{"formula": "Sc4SbTeSe2", "sg": "#10", "xc": "r2SCAN meta-GGA", "formation energy [eV per atom]": -1.5}
{"formula": "Hf3Pd4Si4", "sg": "#71", "xc": "AM05", "remark": "doubtful: it includes the strain energy of another functional's geometry", "formation energy [eV per atom]": -0.9}
{"formula": "BeHg3Te4", "sg": "I-42m", "xc": "rMS-RPBEl", "formation energy [eV per atom]": -0.2}
{"formula": "Au5Sn", "sg": "R32", "experimental value": "formation enthalpy = -34.8 kJ/mol (ζ′, hcp)", "xc": "HSE06 hybrid DFT", "remark": "doubtful: it includes the strain energy of another functional's geometry", "formation energy [eV per atom]": 0.0}